First-principles data

RuCoNiSi6 (P3m1), at a pressure of 5 GPa by PBEsol → DOS near EF (about ±0.2 eV) 0.351 states/eV per atom